With BEEF-vdW, we obtain for Mo incorporated on the vanadium sublattice (Mo(V)) in A15 V3Sn (Pm-3n) (dopant: Mo, 16.7%) a density of states within about 0.4 eV of the Fermi energy of 1.232 states/eV per atom.
With HISS, we obtain for a neutral O interstitial (O(i)) in La2PdCu3As4 (lanthanum palladium copper arsenide) (P-4m2) (30-atom host supercell) a density of states within about 0.4 eV of the Fermi energy of 0.209 states/eV per atom.
With r2SCAN meta-GGA, we obtain for Ru substituting for V in CV2 (P-3m1) (1 in 18) (remark: doubtful: the average over energy may be far from the value at the Fermi level itself, and can even change the other way) a density of states within about 0.4 eV of the Fermi energy of 0.534 states/eV per atom.
Calculations on Sr substituting for Y in YB4 (P4/mbm) (1 in 8) with GGA-PBEsol yield a density of states within about 0.4 eV of the Fermi energy of 0.124 states/eV per atom.